First-principles data

Crystal & Symmetry & Case & Functional & Remark & Dislocation binding energy of the defect with charge +1, positive if attractive [eV] \\
\hline
silicon & Fd$\bar{3}$m & interstitial Cu at the perfect 60° dislocation, Burgers vector 1/2⟨110⟩, line along ⟨110⟩, glide plane (111), core structure: glide set, with a 5/7 ring and its core atoms paired along the line, one defect per 15.4 Å of line & dielectric-dependent r²SCAN hybrid on r²SCAN geometries & the same calculation in r2SCAN missed its lab check & 0.47 \\